With collision-limit rate theory on CCSD(T)//ωB97X-D3(BJ), we obtain for the gas-phase reaction In(OH)Cl₂ + H₂O → In(OH)₂Cl + HCl (remark: the same calculation in ωB97M-V missed its lab check on rates; no saddle was found, and the real rate may be far lower) a log10 k_∞ at 100 °C (upper limit, k_∞ in cm³ molecule⁻¹ s⁻¹) of -20.7, a log10 k_∞ at 200 °C (upper limit, k_∞ in cm³ molecule⁻¹ s⁻¹) of -18.3, a log10 k_∞ at 300 °C (upper limit, k_∞ in cm³ molecule⁻¹ s⁻¹) of -16.8 and a log10 k_∞ at 400 °C (upper limit, k_∞ in cm³ molecule⁻¹ s⁻¹) of -15.7.

Calculations on the H–Ti complex (Hᵢ–Ti(Hf)) in monoclinic HfO₂ (net spin 0 μB at charge -1 and 1 μB at charge -2, in a metastable form at charge -2) with DD-r2SCAN (remark: one charge is never the lowest (negative U); the pair isn't bound at some charges; the host also self-traps holes; such values missed their lab check) yield a spectral width of the emission at T = 0 K (h⁺ capture, initial q = -2) of 0.52 eV.